- UCo2Ge2 in I4/mmm: LDA density of states within about 0.2 eV of the Fermi level 1.879 states/eV per atom, spin polarisation near the Fermi level 61.87 %, largest spin moment on one atom 1.304 μB
- AgCuIn in I4/mmm: r2SCAN density of states within about 0.2 eV of the Fermi level 0.387 states/eV per atom
- Cs$_{2}$LiVI$_{6}$ in P$\bar{3}$m1, +2% uniaxial strain along [0001]: PBEsol+SOC density of states within about 0.2 eV of the Fermi level 0.696 states/eV per atom, largest spin moment on one atom 1.983 μB, largest orbital moment on one atom, in size 0.119 μB
- VPt3 in P63/mmc, spins alternating (0001) planes: r²SCAN+rVV10 density of states within about 0.2 eV of the Fermi level 1.024 states/eV per atom, largest spin moment on one atom 1.309 μB, energy relative to the ferromagnetic start -5.96 meV per V atom [experiment: VPt3 (phase not stated): ordered moment 1 μB (for V, 1.7 K, atomically ordered)]
- In$_{5}$N$_{4}$P in R3m, -1% uniaxial strain along [11-20]: r2SCAN density of states within about 0.2 eV of the Fermi level 0.062 states/eV per atom, energy relative to the unstrained cell 0.704 meV/atom, uniaxial stress, positive in tension -1.266 GPa
- TaMoN in P4/nmm, at 3 GPa: BEEF-vdW density of states within about 0.2 eV of the Fermi level 0.271 states/eV per atom
- MnNi$_{6}$Ga in P4/mmm, -2.4% uniaxial strain along [001]: r²SCAN+SOC density of states within about 0.2 eV of the Fermi level 0.564 states/eV per atom, largest spin moment on one atom 3.519 μB, largest orbital moment on one atom, in size 0.031 μB
- CoCuAs in F$\bar{4}$3m: MS-B86bl density of states within about 0.2 eV of the Fermi level 0.867 states/eV per atom, mean Fermi velocity 4.306 10⁵ m/s